Calculated properties

According to DFT-r2SCAN, MnAlGe [Imm2] has a bulk elastic modulus of 82 GPa.
At the r²SCAN+rVV10 level, AuInTe2 [I-42m] shows a bulk elastic modulus of 23 GPa.
At the DFT-r2SCAN level, LaWBO6 [P21] shows a rigidity modulus of 40 GPa and a Young's modulus of elasticity of 106 GPa.
According to DFT-r2SCAN, neutral V_S in monoclinic Al2Cu2Te3S [C2] (in the sulfur-rich limit) has an E_f of 3.60 eV.